DFT results

Crystal & Space group & System & Functional & Result \\
\hline
alpha-Al$_{2}$O$_{3}$ & R$\bar{3}$c, #167 & nearest-neighbor Ge$_\text{Al}$–Cl$_\text{O}$ pair, -1 charge state, S = 1/2, symmetry close to C1 & PBEsol on HSE06 geometries & summed spin population Σρ(Al) 0.10 electrons; summed spin population Σρ(Cl) 0.06 electrons; summed spin population Σρ(Ge) 0.50 electrons; summed spin population Σρ(O) 0.33 electrons \\
AlN & - & nearest-neighbor Zn$_\text{Al}$–Zn$_\text{Al}$ pair, +1 charge state, S = 3/2, symmetry close to Cs & HSE06 & summed spin population Σρ(Al) -0.01 electrons; summed spin population Σρ(N) 2.83 electrons; summed spin population Σρ(Zn) 0.17 electrons \\